First-principles data

| Crystal | Symmetry | Theory | Remark | Mixing energy relative to RbCl and AgCl in the Fm-3m structure [meV per atom] |
|---|---|---|---|---|
| RbAg3Cl4 | No. 221 | GGA-PBEsol | doubtful: the cell and its end members may not have kept one structure | 138.0 |